Computed values

monoclinic Ga2 Sn3 Sr3 (P2<sub>1</sub>/m, No. 11), Ge-for-Sn substitution (9-fold site), 1 out of 12; r2SCAN+rVV10; substitution energy E<sub>sub</sub> 0.19 eV
orthorhombic Au1 V5 (Cmmm, No. 65), Ag-for-Au substitution, 1 out of 4; TM (remark: doubtful: it includes the strain energy of another functional's geometry); substitution energy E<sub>sub</sub> 1.11 eV
orthorhombic N5 Ta3 (Cmcm, No. 63), vanadium-for-Ta substitution (site 2 of 2), 1 out of 18; HSE06; substitution energy E<sub>sub</sub> 1.67 eV
tetragonal As5 Hf1 La4 (I4, No. 79), Zn-for-As substitution (next to 2 Hf and 4 La), 1 out of 15; HSE06; substitution energy E<sub>sub</sub> 3.24 eV
Sc2AlSi2 (P4/mbm), Cd substituting for Al, 1 in 6; HSE06; substitution energy E<sub>sub</sub> 0.43 eV
L12 VRh<sub>3</sub>, Sb-for-vanadium substitution, 1 out of 8; WC (remark: doubtful: it includes the strain energy of another functional's geometry); substitution energy E<sub>sub</sub> 0.59 eV
monoclinic Al1 As1 Ga7 P7 (Cm, No. 8), Ge-for-P substitution (site 1 of 7), 1 out of 14; PBEsol; substitution energy E<sub>sub</sub> 1.42 eV
Ta2CN (P-6m2), P substituting for C, 1 in 8; MS-B86bl (remark: doubtful: it includes the strain energy of another functional's geometry); substitution energy E<sub>sub</sub> 0.39 eV
trigonal Ag3 Rb1 Se2 (P-3m1, No. 164), Cl-for-Se substitution, 1 out of 12; MACE-MPA-0 (machine-learned potential); substitution energy E<sub>sub</sub> 0.11 eV
Ta<sub>2</sub>AlC MAX phase (P6<sub>3</sub>/mmc, No. 194), Cd-for-Al substitution, 1 out of 8; HSE06; substitution energy E<sub>sub</sub> 1.11 eV
Ga3N2P (Imm2), Si substituting for P, 1 in 5; r²SCAN; substitution energy E<sub>sub</sub> 2.42 eV
4H-Ag (P63/mmc), Lu substituting for Ag (site 2 of 2), 1 in 36; r2SCAN+D3(BJ) (remark: doubtful); substitution energy E<sub>sub</sub> -0.74 eV
rhombohedral La2 O6 Sr1 Zr1 (R3, No. 146), vanadium-for-Zr substitution, 1 out of 4; MS1 (remark: doubtful: it includes the strain energy of another functional's geometry); substitution energy E<sub>sub</sub> 3.58 eV
orthorhombic Al1 Ga3 In4 N8 (Cmm2, No. 35), C-for-N substitution (next to 3 Ga and 1 In), 1 out of 16; MACE-MPA-0 (machine-learned potential); substitution energy E<sub>sub</sub> 2.27 eV
ZrRuRhGa (F-43m), W substituting for Zr, 1 in 8; MACE-MPA-0 (machine-learned potential); substitution energy E<sub>sub</sub> 1.66 eV
cubic Al1 Co2 Ta1 (Fm-3m, No. 225), Sb-for-Co substitution, 1 out of 16; PBEsol; substitution energy E<sub>sub</sub> 3.75 eV
hexagonal Al5 Co2 (P6<sub>3</sub>/mmc, No. 194), Fe-for-Co substitution (6-fold site), 1 out of 8; PET-OMat-S (machine-learned potential); substitution energy E<sub>sub</sub> 0.64 eV
trigonal Pd2 Si1 (P31m, No. 157), In-for-Si substitution (site 2 of 2), 1 out of 9; LDA (remark: doubtful: it includes the strain energy of another functional's geometry); substitution energy E<sub>sub</sub> 0.80 eV
monoclinic Au3 Ba1 Ge1 (C2/m, No. 12), Zn-for-Au substitution (4-fold site), 1 out of 18; HSE06; substitution energy E<sub>sub</sub> 0.34 eV
cubic Au1 C1 Ni3 (Pm-3m, No. 221), N-for-C substitution, 1 out of 7; r²SCAN; substitution energy E<sub>sub</sub> -0.74 eV
alpha-SnS, Ir-for-Sn substitution, 1 out of 16; SCAN+rVV10 (remark: doubtful: it includes the strain energy of another functional's geometry); substitution energy E<sub>sub</sub> 2.72 eV
cubic O2 Ru1 (Pa-3, No. 205), vanadium-for-Ru substitution, 1 out of 8; AM05; substitution energy E<sub>sub</sub> -3.21 eV
InGa4Al3P8 (P-42m), S substituting for P (next to 1 Al, 2 Ga and 1 In), 1 in 16; r2SCAN+D3(BJ)-ATM; substitution energy E<sub>sub</sub> 0.37 eV
Hf2ZrN2 (R3m), C substituting for N (site 1 of 2), 1 in 14; r2SCAN+D3(BJ)-ATM (remark: doubtful: it includes the strain energy of another functional's geometry); substitution energy E<sub>sub</sub> 1.56 eV